[DFT-PBEsol] tetragonal FeRu (P4/mmm, No. 123), (110) face, 7.3 Å slab (remark: doubtful): workfunction = 5.03 eV
[DFT (LDA)] triclinic SSeZr (P1, No. 1), Ga-on-Zr substitution (next to 3 S and 3 Se), 1 of 12 replaced (remark: doubtful: it includes the strain energy of another functional's geometry): substitution energy = 4.22 eV
[HSE06@PBE] orthorhombic HfO₄Si (Cmmm, No. 65), (010) face, 6.6 Å slab: CBM depth below vacuum = 4.51 eV
[DFT-PBEsol] tetragonal F₂Sn, (001) face, 6.1 Å slab: valence band maximum below the vacuum level = 5.81 eV
[DFT-PBE] trigonal CN₂Ti₃ (P3̄m1, No. 164): mean density of states in a window of roughly ±0.4 eV centred on E_F = 0.357 states/eV per atom
[PBEsol+D3] trigonal ordered In₀.₇₅Ga₀.₂₅Se (P3m1, No. 156), P-on-Se substitution (site 1 of 4), 1 of 16 replaced (remark: doubtful: it includes the strain energy of another functional's geometry): substitution energy = 1.58 eV
[DFT-PBE] rhombohedral GaO₃Sc (R3c, No. 161): calculated E_g = 3.90 eV
[DFT-PBEsol] TaN (P-6m2), under -2.4% of biaxial strain in the (0001) plane: cell parameter a = 2.854 angstrom, cell parameter along the c axis = 2.898 angstrom [lab value: unstrained TaN (WC type, P-6m2): a = 2.936, c = 2.886 Å]